According to HSE06+D3, CS2 (carbon disulphide) (Cmce) (at 2 GPa) (remark: doubtful: two programs disagree under rVV10) has a hole effective mass (harmonic mean over directions) of 0.955 m0.
According to revTPSS, ZrO2 (zirconium oxide) (Pnma) (on the lattice of TiO2) (remark: doubtful) has a hole effective mass (harmonic mean over directions) of 2.205 m0.
According to PBEsol+D3, C4H4Cl2 (P-1) (at 3 GPa) (remark: doubtful) has a hole effective mass (harmonic mean over directions) of 2.818 m0.
At the vdW-DF-cx level, Pb5GeO8 (P-1) (remark: doubtful) shows a hole effective mass (harmonic mean over directions) of 1.495 m0.
According to DFT (PBEsol), K3Mg2F7 (I4/mmm) (-1% biaxial strain in the (001) plane) has a hole effective mass (harmonic mean over directions) of 3.359 m0, a ΔE vs. the undeformed cell of 1.518 meV atom⁻¹ and an avg. in-plane stress (+ = tension) of -1.354 GPa.
At the r2SCAN+rVV10 level, HgMnCl6 (C2/m) shows a hole effective mass (harmonic mean over directions) of 1.066 m0 and a maximum atom-resolved spin moment of 3.061 Bohr magnetons.
At the HSE06 hybrid DFT level, ilmenite-type ZnGeO3 (R-3) (+1.5% shear strain between [0001] and [1-100]) (remark: doubtful) shows a hole effective mass (harmonic mean over directions) of 2.185 m0.
At the r2SCAN meta-GGA level, BaLuLiS2Te (Cmcm) shows a hole effective mass (harmonic mean over directions) of 0.471 m0.
At the r2SCAN meta-GGA level, ordered Hf0.5Zr0.5Mo2O8 (C2) (+1% biaxial strain in the (001) plane) (remark: doubtful) shows a hole effective mass (harmonic mean over directions) of 2.103 m0.
At the r2SCAN meta-GGA level, beta-quartz-type aluminum orthophosphate (+2% biaxial strain in the (0001) plane) (remark: doubtful) shows a hole effective mass (harmonic mean over directions) of 2.857 m0 and a ΔE vs. the undeformed cell of 3.917 meV atom⁻¹.
According to r2SCAN+D4, alpha-tetrathiafulvalene (C6H4S4) (P21/c) has a hole effective mass (harmonic mean over directions) of 2.093 m0.
At the r2SCAN+D3(BJ) level, GeI3F (Pnma) (at 4.5 GPa) shows a hole effective mass (harmonic mean over directions) of 0.764 m0.
According to r2SCAN meta-GGA, CsBe4As3 (P4/mmm) (+3% uniaxial strain along [001]) has a hole effective mass (harmonic mean over directions) of 0.285 m0, a ΔE vs. the undeformed cell of 3.645 meV atom⁻¹ and a stress along the uniaxial loading direction (positive for tension) of 2.084 GPa.
At the r2SCAN meta-GGA level, CuAlF4 (P-43m) (at 4 GPa) (remark: doubtful) shows a hole effective mass (harmonic mean over directions) of 9.238 m0.
According to r2SCAN meta-GGA, ScGaBr6 (Fm-3m) (on the lattice of YGaBr6) (remark: doubtful) has a hole effective mass (harmonic mean over directions) of 1.173 m0.
According to DFT (PBEsol), YAgSSe (P2_1) (at 6 GPa) has a hole effective mass (harmonic mean over directions) of 0.414 m0.